Computed values

hydrogen dissolved in Rh alloyed with 10 ppm Ir at 175 °C under −1.5 GPa
functional: PBE with harmonic transition-state theory and trapping
remark: positive pressure is hydrostatic tension
log10 of the apparent diffusivity in m²/s: -11.90

hydrogen dissolved in W alloyed with 200 ppm Zr at 280 °C under +0.8 GPa
functional: PBE with harmonic transition-state theory and trapping
remark: positive pressure is hydrostatic tension
log10 of the apparent diffusivity in m²/s: -8.576
log₁₀ Φ (Φ in mol·m⁻¹·s⁻¹·Pa^−0.5): -17.74

H in W–20000 ppm Ta at 500 °C
functional: PBE with harmonic transition-state theory and trapping
log10 of the apparent diffusivity in m²/s: -8.143
log₁₀ Φ (Φ in mol·m⁻¹·s⁻¹·Pa^−0.5): -14.90

H in Mo–20 ppm Zr at 120 °C
functional: PBE with harmonic transition-state theory and trapping
log10 of the apparent diffusivity in m²/s: -8.711
log₁₀ Φ (Φ in mol·m⁻¹·s⁻¹·Pa^−0.5): -16.75

H in Cu–2 ppm Ca at 130 °C
functional: PBE with harmonic transition-state theory and trapping
log10 of the apparent diffusivity in m²/s: -10.81
log₁₀ Φ (Φ in mol·m⁻¹·s⁻¹·Pa^−0.5): -16.84

H in W–100 ppm Hf at 285 °C
functional: PBE with harmonic transition-state theory and trapping
log10 of the apparent diffusivity in m²/s: -8.502
log₁₀ Φ (Φ in mol·m⁻¹·s⁻¹·Pa^−0.5): -17.78